compound & space group & case & method & remark & result \\
\hline
Ga1 Pd1 Pt1 Zn1 & P4mm, No. 99 & keeping the PtPdAgGa lattice & PBEsol & - & single-crystal elastic constant C13 116.5 GPa; single-crystal elastic constant C33 159.1 GPa; single-crystal elastic constant C44 44.67 GPa; Poisson's ratio (Voigt–Reuss–Hill average) 0.368; longitudinal wave velocity of the polycrystalline aggregate 3.891 km s⁻¹; polycrystalline transverse sound velocity 1.778 km s⁻¹ \\
Fe4 Ga1 Ir2 Sn1 & P-4m2, No. 115 & keeping the Fe4Ir2GaGe lattice & PBEsol & - & single-crystal elastic constant C13 263.8 GPa; single-crystal elastic constant C33 334.0 GPa; single-crystal elastic constant C44 140.0 GPa; largest on-site spin moment 2.838 μ_B; Poisson's ratio (Voigt–Reuss–Hill average) 0.372; longitudinal wave velocity of the polycrystalline aggregate 5.440 km s⁻¹ \\
Ca1 O1 Te1 Zn1 & P63mc, No. 186 & - & PBEsol & - & single-crystal elastic constant C13 29.52 GPa; single-crystal elastic constant C33 77.45 GPa; single-crystal elastic constant C44 21.43 GPa; Poisson's ratio (Voigt–Reuss–Hill average) 0.292; longitudinal wave velocity of the polycrystalline aggregate 4.277 km s⁻¹; polycrystalline transverse sound velocity 2.318 km s⁻¹ \\
In1 Te2 & P-3m1, No. 164 & - & rev-vdW-DF2 & - & single-crystal elastic constant C13 35.48 GPa; single-crystal elastic constant C33 62.83 GPa; single-crystal elastic constant C44 16.15 GPa; Poisson's ratio (Voigt–Reuss–Hill average) 0.343; longitudinal wave velocity of the polycrystalline aggregate 3.182 km s⁻¹; polycrystalline transverse sound velocity 1.555 km s⁻¹ \\
Ga2 Mg2 S2 Se3 & P-3m1, No. 164 & - & r²SCAN+D3(BJ) & - & single-crystal elastic constant C13 12.21 GPa; single-crystal elastic constant C44 14.11 GPa; Poisson's ratio (Voigt–Reuss–Hill average) 0.253 \\
Ba5 O1 S1 Sb2 & P4/mmm, No. 123 & - & PBEsol & - & single-crystal elastic constant C13 21.51 GPa; single-crystal elastic constant C33 75.14 GPa; single-crystal elastic constant C44 18.15 GPa; Poisson's ratio (Voigt–Reuss–Hill average) 0.261; longitudinal wave velocity of the polycrystalline aggregate 3.642 km s⁻¹; polycrystalline transverse sound velocity 2.072 km s⁻¹ \\
Mo1 S2 Se2 W1 & P-6m2, No. 187 & - & GFN1-xTB (tight binding) & doubtful: it relaxed to a cell whose proportions differ from the given one's by over 8% & single-crystal elastic constant C13 10.38 GPa; single-crystal elastic constant C33 89.71 GPa; single-crystal elastic constant C44 12.07 GPa; Poisson's ratio (Voigt–Reuss–Hill average) 0.250 \\
La1 Mn1 Ru1 Si2 & I-4m2, No. 119 & - & PBEsol & - & single-crystal elastic constant C13 97.31 GPa; single-crystal elastic constant C33 173.1 GPa; single-crystal elastic constant C44 91.61 GPa; largest on-site spin moment 2.519 μ_B; magnetocrystalline anisotropy per atom (positive favours an easy axis over an easy plane) 0.258 meV atom⁻¹; MAE per unit volume (positive for easy-axis anisotropy) 2.429 MJ/m³ \\
Ag1 H3 K1 & I4/mmm, No. 139 & - & vdW-DF2 & - & single-crystal elastic constant C13 9.92 GPa; single-crystal elastic constant C33 36.03 GPa; single-crystal elastic constant C44 12.59 GPa; Poisson's ratio (Voigt–Reuss–Hill average) 0.218; longitudinal wave velocity of the polycrystalline aggregate 3.111 km s⁻¹; polycrystalline transverse sound velocity 1.868 km s⁻¹ \\
Ag3 Ta1 & P-6m2, No. 187 & - & r2SCAN & - & single-crystal elastic constant C13 75.00 GPa; single-crystal elastic constant C33 199.2 GPa; single-crystal elastic constant C44 29.16 GPa; Poisson's ratio (Voigt–Reuss–Hill average) 0.364; longitudinal wave velocity of the polycrystalline aggregate 3.861 km s⁻¹; polycrystalline transverse sound velocity 1.783 km s⁻¹ \\
Al5 Pd1 Tb1 & P4/mmm, No. 123 & - & HSE06 & - & single-crystal elastic constant C13 49.31 GPa; single-crystal elastic constant C33 209.5 GPa; single-crystal elastic constant C44 60.08 GPa; largest on-site spin moment 6.089 μ_B; Poisson's ratio (Voigt–Reuss–Hill average) 0.213; longitudinal wave velocity of the polycrystalline aggregate 5.953 km s⁻¹ \\
Ag2 Li1 Se4 Ta1 & P-42m, No. 111 & - & AM05 & - & single-crystal elastic constant C13 5.34 GPa; single-crystal elastic constant C33 28.35 GPa; single-crystal elastic constant C44 4.34 GPa; Poisson's ratio (Voigt–Reuss–Hill average) 0.293 \\
PbCuSeF & P4/nmm & - & PBEsol & - & single-crystal elastic constant C13 62.23 GPa; single-crystal elastic constant C33 80.12 GPa; single-crystal elastic constant C44 21.14 GPa; Poisson's ratio (Voigt–Reuss–Hill average) 0.366; longitudinal wave velocity of the polycrystalline aggregate 3.459 km s⁻¹; polycrystalline transverse sound velocity 1.591 km s⁻¹ \\
Al4 Sb2 Se1 Sn1 & I-42m, No. 121 & - & PBEsol & - & single-crystal elastic constant C13 39.22 GPa; single-crystal elastic constant C33 75.96 GPa; single-crystal elastic constant C44 34.12 GPa; Poisson's ratio (Voigt–Reuss–Hill average) 0.280; longitudinal wave velocity of the polycrystalline aggregate 4.637 km s⁻¹; polycrystalline transverse sound velocity 2.564 km s⁻¹ \\
GaGeS3 & P-31m & - & r²SCAN+D3(BJ) & - & single-crystal elastic constant C13 7.39 GPa; single-crystal elastic constant C33 35.14 GPa; single-crystal elastic constant C44 4.98 GPa; Poisson's ratio (Voigt–Reuss–Hill average) 0.283 \\
LuScO3 & R3m & - & PBEsol & - & single-crystal elastic constant C13 115.2 GPa; single-crystal elastic constant C33 227.2 GPa; single-crystal elastic constant C44 68.25 GPa; Poisson's ratio (Voigt–Reuss–Hill average) 0.333; longitudinal wave velocity of the polycrystalline aggregate 6.050 km s⁻¹; polycrystalline transverse sound velocity 3.025 km s⁻¹ \\
Au1 Os1 Sc2 & P4/mmm, No. 123 & - & PBEsol & - & single-crystal elastic constant C13 113.0 GPa; single-crystal elastic constant C33 162.5 GPa; single-crystal elastic constant C44 67.12 GPa; Poisson's ratio (Voigt–Reuss–Hill average) 0.322; longitudinal wave velocity of the polycrystalline aggregate 4.356 km s⁻¹; polycrystalline transverse sound velocity 2.232 km s⁻¹ \\
FrCu3S2 & P-3m1 & - & vdW-DF2 & doubtful: it relaxed to a cell whose proportions differ from the given one's by over 8% & single-crystal elastic constant C13 12.35 GPa; single-crystal elastic constant C33 15.85 GPa; single-crystal elastic constant C44 11.80 GPa; Poisson's ratio (Voigt–Reuss–Hill average) 0.315; longitudinal wave velocity of the polycrystalline aggregate 2.295 km s⁻¹; polycrystalline transverse sound velocity 1.193 km s⁻¹ \\
Be3 Mg1 Se1 Te3 & R3m, No. 160 & - & PBEsol & - & single-crystal elastic constant C13 29.42 GPa; single-crystal elastic constant C33 116.0 GPa; single-crystal elastic constant C44 21.59 GPa; Poisson's ratio (Voigt–Reuss–Hill average) 0.281; longitudinal wave velocity of the polycrystalline aggregate 4.537 km s⁻¹; polycrystalline transverse sound velocity 2.505 km s⁻¹ \\
Eu1 Pt1 & P63/mmc, No. 194 & - & HSE06 & - & single-crystal elastic constant C13 44.59 GPa; single-crystal elastic constant C33 139.1 GPa; single-crystal elastic constant C44 26.38 GPa; largest on-site spin moment 6.963 μ_B; Poisson's ratio (Voigt–Reuss–Hill average) 0.313; longitudinal wave velocity of the polycrystalline aggregate 3.009 km s⁻¹ \\
Ca4BiS2Cl & I4/mmm & - & WC & - & single-crystal elastic constant C13 16.60 GPa; single-crystal elastic constant C33 98.46 GPa; single-crystal elastic constant C44 21.95 GPa; Poisson's ratio (Voigt–Reuss–Hill average) 0.235; longitudinal wave velocity of the polycrystalline aggregate 4.753 km s⁻¹; polycrystalline transverse sound velocity 2.797 km s⁻¹ \\
Cd3Hg2ZnS6 & P3m1 & - & PBEsol & - & single-crystal elastic constant C13 47.00 GPa; single-crystal elastic constant C33 106.3 GPa; single-crystal elastic constant C44 15.64 GPa; Poisson's ratio (Voigt–Reuss–Hill average) 0.370; longitudinal wave velocity of the polycrystalline aggregate 3.886 km s⁻¹; polycrystalline transverse sound velocity 1.766 km s⁻¹ \\
Al1 Hg2 Li1 Se4 & I-4, No. 82 & - & WC & - & single-crystal elastic constant C13 39.41 GPa; single-crystal elastic constant C33 57.72 GPa; single-crystal elastic constant C44 16.49 GPa; Poisson's ratio (Voigt–Reuss–Hill average) 0.366; longitudinal wave velocity of the polycrystalline aggregate 3.265 km s⁻¹; polycrystalline transverse sound velocity 1.502 km s⁻¹ \\
Fe7 Ni3 Pd1 Pt3 & P4mm, No. 99 & - & r2SCAN & - & single-crystal elastic constant C13 158.5 GPa; single-crystal elastic constant C33 288.6 GPa; single-crystal elastic constant C44 103.4 GPa; largest on-site spin moment 3.233 μ_B; Poisson's ratio (Voigt–Reuss–Hill average) 0.321; longitudinal wave velocity of the polycrystalline aggregate 5.136 km s⁻¹ \\
Au1 O2 Sc1 & R-3m, No. 166 & - & r2SCAN & - & single-crystal elastic constant C13 112.9 GPa; single-crystal elastic constant C33 383.0 GPa; single-crystal elastic constant C44 18.02 GPa; Poisson's ratio (Voigt–Reuss–Hill average) 0.365; longitudinal wave velocity of the polycrystalline aggregate 5.037 km s⁻¹; polycrystalline transverse sound velocity 2.319 km s⁻¹ \\
Mn1 Ni12 Pd3 & P4/mmm, No. 123 & - & PBEsol & - & single-crystal elastic constant C13 167.7 GPa; single-crystal elastic constant C33 281.1 GPa; single-crystal elastic constant C44 130.6 GPa; largest on-site spin moment 3.136 μ_B; Poisson's ratio (Voigt–Reuss–Hill average) 0.304; longitudinal wave velocity of the polycrystalline aggregate 5.826 km s⁻¹ \\
Al1 Ir4 Mn2 Tl1 & P4/mmm, No. 123 & - & r2SCAN & not the ground state & single-crystal elastic constant C13 208.0 GPa; single-crystal elastic constant C33 236.2 GPa; single-crystal elastic constant C44 101.5 GPa; largest on-site spin moment 4.134 μ_B; M_orb for the most magnetic atomic species 0.078 μ_B; Poisson's ratio (Voigt–Reuss–Hill average) 0.373 \\
Mn4 Mo5 Nb1 & P4/mmm, No. 123 & - & r2SCAN & doubtful & single-crystal elastic constant C13 112.9 GPa; single-crystal elastic constant C33 214.0 GPa; single-crystal elastic constant C44 50.20 GPa; largest on-site spin moment 2.863 μ_B; Poisson's ratio (Voigt–Reuss–Hill average) 0.348; longitudinal wave velocity of the polycrystalline aggregate 5.009 km s⁻¹ \\